How well do first-principles methods describe CrGa4 (Im-3m)?

Lattice constant a. Experiment gives 5.64 Å (PtHg4 type). Calculations give 5.581 Å with DFT (PBEsol), 5.668 Å with DFT (PBE) and 5.6 Å with DFT (r2SCAN).